{"compound": "aqueous cleavage of the Si-O bond of Si(CF₃)(OH)₂-OSiH₃ (a cluster model of a low-k film or a silane's monolayer) by H₃PO₄", "system": "with 3 extra explicit water molecules and 1 M etchant, via an associative route", "method": "ωB97M-V/SMD//B3LYP-D4", "remark": "this method missed its lab check", "G_rel of the reactant complex (RC) at 25 °C, with the infinitely separated reactants set to zero [kJ/mol]": 18.6, "ΔG of TS1 for Si-O bond formation at 25 °C with respect to the separate reactants [kJ/mol]": 31.4, "G(first intermediate, adduct) − G(separated reactants) at 25 °C [kJ/mol]": 25.7, "relative free energy at 25 °C of the adduct formed as the second intermediate, with the sum of the isolated reactants set to zero [kJ/mol]": 37.3, "free energy of the third transition state (Si-O bond breaking) with respect to the isolated reactants at 25 °C [kJ/mol]": 47.3, "relative free energy of the product complex (PC) at 25 °C, with the sum of the isolated reactants set to zero [kJ/mol]": 28.7}
{"compound": "the aqueous cleavage of the Ge-Si bond of Ge(SiH3)(OH)2-SiH3 (a cluster model of SiGe) by OH⁻", "system": "2 further explicit waters, etchant at 1 mol/L, associative path", "method": "LC-ωPBE-D3(BJ)/SMD//B3LYP-D4", "remark": "this method missed its lab check", "G_rel of the reactant complex (RC) at 25 °C, with the infinitely separated reactants set to zero [kJ/mol]": 8.6, "Gibbs free energy of the first transition state (Ge-O bond formation and H transfer) relative to the separated reactants at 25 °C [kJ/mol]": 19.8, "G(first intermediate, adduct) − G(separated reactants) at 25 °C [kJ/mol]": 23.3, "Gibbs energy at 25 °C of the second transition state, where the germanium–silicon bond breaks, referenced to infinitely separated reactants [kJ/mol]": 72.8, "G_rel of intermediate 2 after bond scission and attachment of a new group to the center (25 °C, reference: separated reactants) [kJ/mol]": 68.2, "Gibbs free energy of TS3 (H transfer) relative to the separated reactants at 25 °C [kJ/mol]": 74.8}
{"compound": "wet-etch step in which aqueous HF cleaves the Si-H bond of SiGe (modeled as the cluster SiH(GeH₃)(OH)-H)", "system": "with 3 extra explicit water molecules and 1 M etchant, via an associative route", "method": "PBE0-D3(BJ)/SMD//B3LYP-D4", "remark": "this method missed its lab check", "G_rel of the reactant complex (RC) at 25 °C, with the infinitely separated reactants set to zero [kJ/mol]": 17.2, "ΔG_IM relative to the sum of the isolated reactants (adduct intermediate, T = 25 °C) [kJ/mol]": 56.1, "free energy of the Si–H cleavage/H-transfer transition state TS2 at 25 °C relative to the reactants at infinite separation [kJ/mol]": 60.9, "relative free energy of the product complex (PC) at 25 °C, with the sum of the isolated reactants set to zero [kJ/mol]": -63.7}
{"compound": "Zr–O bond cleavage by H₃PO₄ in the zirconium silicate cluster model Zr(OSiH₃)₂(OH)-OSiH₃ in aqueous solution", "system": "3 additional explicit water molecules, 1 M etchant, pathway in which the metal first binds the incoming group", "method": "ωB97M-V/SMD//B3LYP-D4", "remark": "this method missed its lab check; includes the metal's uptake of water; the metal may hold too few waters; forms with a further bridge, which can be much lower, were left out", "G_rel of the reactant complex (RC) at 25 °C, with the infinitely separated reactants set to zero [kJ/mol]": -50.8, "ΔG of TS1 for Zr-O bond formation at 25 °C with respect to the separate reactants [kJ/mol]": -15.0, "Gibbs energy change at 25 °C from the separated reactants to the first intermediate (bond uncleaved, metal bearing a new group other than water) [kJ/mol]": -72.0, "relative free energy of the bond-intact second intermediate bearing a new non-aqua ligand on the metal (25 °C, sum of isolated reactants set to zero) [kJ/mol]": -44.6, "free energy of the third transition state (Zr-O bond breaking) with respect to the isolated reactants at 25 °C [kJ/mol]": -19.9, "relative free energy of the product complex (PC) at 25 °C, with the sum of the isolated reactants set to zero [kJ/mol]": -43.5}
{"compound": "the aqueous cleavage of the Si-N bond of Si(CH2SiH3)(OH)2-NHSiH3 (a cluster model of SiCN) by HF with HCl", "system": "3 further explicit waters, etchant at 1 mol/L, its parts already together, associative path", "method": "r2SCAN-D4/SMD//B3LYP-D4", "remark": "this method missed its lab check", "G_rel of the reactant complex (RC) at 25 °C, with the infinitely separated reactants set to zero [kJ/mol]": 0.7, "ΔG of TS1 for Si-F bond formation at 25 °C with respect to the separate reactants [kJ/mol]": 25.4, "ΔG_IM relative to the sum of the isolated reactants (adduct intermediate, T = 25 °C) [kJ/mol]": -13.4, "Gibbs energy at 25 °C of the second transition state, where the silicon–nitrogen bond breaks, referenced to infinitely separated reactants [kJ/mol]": -9.6, "relative free energy of the product complex (PC) at 25 °C, with the sum of the isolated reactants set to zero [kJ/mol]": -73.8}
{"compound": "neutral Ge–Si bond hydrolysis in Ge(SiH₃)(OH)₂–SiH₃ (SiGe cluster model) in water", "system": "2 additional explicit water molecules, pure water, direct pathway without an adduct", "method": "ωB97M-V/C-PCM//B3LYP-D4", "remark": "this method missed its lab check", "G_rel of the reactant complex (RC) at 25 °C, with the infinitely separated reactants set to zero [kJ/mol]": 12.1, "free energy of activation for step 1 (Ge-Si bond rupture with Ge-O bond formation) relative to the separate reactants at 25 °C [kJ/mol]": 168.6, "Gibbs energy with respect to the infinitely separated reactants of the intermediate with the bond cleaved and a new group attached to the centre at 25 °C [kJ/mol]": 165.8, "relative free energy of the product complex (PC) at 25 °C, with the sum of the isolated reactants set to zero [kJ/mol]": -12.9}
{"compound": "aqueous HO₂⁻ oxidizing the Si-Si bond of the silicon model cluster Si(OH)₃-Si(OH)₃", "system": "stepwise oxidation mechanism, 3 additional explicit waters, etchant concentration 1 mol/L", "method": "PBE0-D3(BJ)/SMD//B3LYP-D4", "remark": "this method missed its lab check", "G_rel of the reactant complex (RC) at 25 °C, with the infinitely separated reactants set to zero [kJ/mol]": -20.7, "Gibbs free energy of the first transition state (Si-O bond formation and H transfer) relative to the separated reactants at 25 °C [kJ/mol]": 7.0, "G(intermediate) − G(separated reactants) with the bond still intact at 25 °C [kJ/mol]": -4.6, "Gibbs free energy of TS2 (Si–O bond formation, Si–Si and O–O bond cleavage, 2 H transfers) relative to the separated reactants at 25 °C [kJ/mol]": 8.1, "relative free energy of the product complex (PC) at 25 °C, with the sum of the isolated reactants set to zero [kJ/mol]": -603.5}
{"compound": "Si-Si bond oxidation by H₂O₂ in water (silicon cluster model Si(SiH₃)(OH)₂-SiH₃)", "system": "without additional explicit water molecules, one-step (concerted) oxidation, etchant at 1 M", "method": "r2SCAN-D4/SMD//B3LYP-D4", "remark": "this method missed its lab check", "G_rel of the reactant complex (RC) at 25 °C, with the infinitely separated reactants set to zero [kJ/mol]": 18.3, "ΔG‡ (separated-reactant reference), 2 Si-O bonds form while Si-Si and O-O break and H transfers, 25 °C [kJ/mol]": 69.9, "relative free energy of the product complex (PC) at 25 °C, with the sum of the isolated reactants set to zero [kJ/mol]": -532.2}
{"compound": "aqueous etch step in which H₃PO₄ breaks the Si-O bond of the Sn-silicate cluster SiF₃-OSn(OH)₃", "system": "with 3 extra explicit water molecules and 1 M etchant, via an associative route", "method": "ωB97M-V/C-PCM//B3LYP-D4", "remark": "this method missed its lab check; includes the metal's uptake of water; the metal may hold too few waters; forms with a further bridge, which can be much lower, were left out", "G_rel of the reactant complex (RC) at 25 °C, with the infinitely separated reactants set to zero [kJ/mol]": -50.6, "ΔG of TS1 for Si-O bond formation at 25 °C with respect to the separate reactants [kJ/mol]": -15.5, "G(first intermediate, adduct) − G(separated reactants) at 25 °C [kJ/mol]": -52.6, "free energy at 25 °C of the second activated complex (2 hydrogen transfers) relative to the sum of the individual reactant free energies [kJ/mol]": -5.1, "relative free energy at 25 °C of the adduct formed as the second intermediate, with the sum of the isolated reactants set to zero [kJ/mol]": -29.8, "ΔG(isolated reactants → TS3) at 25 °C with the Si-O bond forming in TS3 [kJ/mol]": -18.0}
{"compound": "the aqueous cleavage of the Si-Si bond of Si(SiH3)(OH)2-SiH3 (a cluster model of silicon) by OH⁻", "system": "no further explicit waters, etchant at 1 mol/L, associative path", "method": "DLPNO-CCSD(T)/CBS//B3LYP-D4 plus ωB97M-V/SMD solvation", "remark": "this method missed its lab check; with so few waters the separated reactants lie too high, so the etchant seems too reactive", "G_rel of the reactant complex (RC) at 25 °C, with the infinitely separated reactants set to zero [kJ/mol]": -57.4, "ΔG of TS1 for Si-O bond formation at 25 °C with respect to the separate reactants [kJ/mol]": 1.6, "G(first intermediate, adduct) − G(separated reactants) at 25 °C [kJ/mol]": -41.3, "ΔG(separated reactants → TS2) for Si–Si bond cleavage at 25 °C [kJ/mol]": -37.9, "G_rel of intermediate 2 after bond scission and attachment of a new group to the center (25 °C, reference: separated reactants) [kJ/mol]": -70.9, "Gibbs free energy of TS3 (H transfer) relative to the separated reactants at 25 °C [kJ/mol]": -63.3}
{"compound": "the aqueous cleavage of the Ge-O bond of Ge(OH)3-OSiH3 (a cluster model of SiGe's oxide) by H3PO4", "system": "no further explicit waters, etchant at 1 mol/L, associative path", "method": "ωB97M-V/SMD//B3LYP-D4", "remark": "this method missed its lab check", "G_rel of the reactant complex (RC) at 25 °C, with the infinitely separated reactants set to zero [kJ/mol]": 14.4, "Gibbs free energy of the first transition state (Ge-O bond formation and H transfer) relative to the separated reactants at 25 °C [kJ/mol]": 44.2, "ΔG_IM relative to the sum of the isolated reactants (adduct intermediate, T = 25 °C) [kJ/mol]": 29.5, "Gibbs energy at 25 °C of the second transition state, where the germanium–oxygen bond breaks, referenced to infinitely separated reactants [kJ/mol]": 36.1, "relative free energy of the product complex (PC) at 25 °C, with the sum of the isolated reactants set to zero [kJ/mol]": 19.2}
{"compound": "HF₂⁻ attack on the Ge-Ge bond of Ge(OH)-Ge in water, at a corner site of a ten-atom Ge cluster capped with H that models a Ge(111) surface", "system": "with 3 extra explicit water molecules and 1 M etchant, via an associative route", "method": "ωB97M-V/SMD//B3LYP-D4", "remark": "this method missed its lab check", "G_rel of the reactant complex (RC) at 25 °C, with the infinitely separated reactants set to zero [kJ/mol]": 20.9, "Gibbs free energy of the first transition state (Ge-F bond formation and H transfer) relative to the separated reactants at 25 °C [kJ/mol]": 95.5, "G(first intermediate, adduct) − G(separated reactants) at 25 °C [kJ/mol]": 93.3, "G_rel of intermediate 2 after bond scission and attachment of a new group to the center (25 °C, reference: separated reactants) [kJ/mol]": 107.2, "relative Gibbs energy of IM3 at 25 °C (bond broken, new group bound to the center, separated reactants = 0) [kJ/mol]": 130.5, "relative free energy of the product complex (PC) at 25 °C, with the sum of the isolated reactants set to zero [kJ/mol]": 19.7}
{"compound": "the aqueous cleavage of the Si-O bond of Si(OSiH3)2(OH)-OH (a cluster model of SiO2) by HO2⁻ (keeping its O-O bond)", "system": "3 further explicit waters, etchant at 1 mol/L, associative path", "method": "LC-ωPBE-D3(BJ)/SMD//B3LYP-D4", "remark": "this method missed its lab check", "G_rel of the reactant complex (RC) at 25 °C, with the infinitely separated reactants set to zero [kJ/mol]": -17.4, "ΔG of TS1 for Si-O bond formation at 25 °C with respect to the separate reactants [kJ/mol]": 35.8, "G(first intermediate, adduct) − G(separated reactants) at 25 °C [kJ/mol]": 10.3, "relative free energy at 25 °C of the adduct formed as the second intermediate, with the sum of the isolated reactants set to zero [kJ/mol]": 45.6, "free energy of the third transition state (Si-O bond breaking) with respect to the isolated reactants at 25 °C [kJ/mol]": 52.2, "relative free energy of the product complex (PC) at 25 °C, with the sum of the isolated reactants set to zero [kJ/mol]": -1.2}
{"compound": "HF-induced splitting of AlF₂(H₂O)-OAl(OH)₂(H₂O) (Al₂O₃ model cluster) at its Al–O bond with H₃O⁺ as co-reactant under aqueous conditions", "system": "explicit solvation by 3 extra waters, 1 molar etchant in preassociated form, bond from metal to entering group formed first", "method": "ωB97M-V/C-PCM//B3LYP-D4", "remark": "this method missed its lab check; includes the metal's uptake of water; the metal may hold too few waters; forms with a further bridge, which can be much lower, were left out", "G_rel of the reactant complex (RC) at 25 °C, with the infinitely separated reactants set to zero [kJ/mol]": -89.3, "ΔG of TS1 for Al-F bond formation at 25 °C with respect to the separate reactants [kJ/mol]": -63.2, "G(intermediate) − G(separated reactants) at 25 °C (bond intact, new non-aqua ligand on the metal) [kJ/mol]": -124.2, "Gibbs energy at 25 °C of the second transition state, where the aluminum–oxygen bond breaks, referenced to infinitely separated reactants [kJ/mol]": -80.2, "relative free energy of the product complex (PC) at 25 °C, with the sum of the isolated reactants set to zero [kJ/mol]": -84.0}
{"compound": "H₃PO₄-aided aqueous reaction of water with the SiGe model cluster SiH(OH)₂-GeH₃ that breaks the Si–Ge bond", "system": "with 3 extra explicit water molecules and 1 M etchant, via an associative route", "method": "PBE0-D3(BJ)/SMD//B3LYP-D4", "remark": "this method missed its lab check", "G_rel of the reactant complex (RC) at 25 °C, with the infinitely separated reactants set to zero [kJ/mol]": 14.9, "G(first intermediate, adduct) − G(separated reactants) at 25 °C [kJ/mol]": 73.2, "Gibbs energy at 25 °C of the second transition state, where the silicon–germanium bond breaks, referenced to infinitely separated reactants [kJ/mol]": 81.2, "G_rel of intermediate 2 after bond scission and attachment of a new group to the center (25 °C, reference: separated reactants) [kJ/mol]": 58.1, "relative free energy of the product complex (PC) at 25 °C, with the sum of the isolated reactants set to zero [kJ/mol]": -65.4}
{"compound": "Ge–Si bond cleavage in GeH₂(SiH₃)-SiH₃ (a cluster model of SiGe) by HF₂⁻ in aqueous solution", "system": "direct reaction in 1 M etchant without forming an adduct, 2 extra explicit solvent waters", "method": "ωB97M-V/C-PCM//B3LYP-D4", "remark": "this method missed its lab check", "G_rel of the reactant complex (RC) at 25 °C, with the infinitely separated reactants set to zero [kJ/mol]": 32.5, "transition-state free energy relative to infinitely separated reactants at 25 °C (Ge–F bond forms as Ge–Si bond breaks, with H transfer) [kJ/mol]": 161.3, "relative free energy of the product complex (PC) at 25 °C, with the sum of the isolated reactants set to zero [kJ/mol]": 18.6}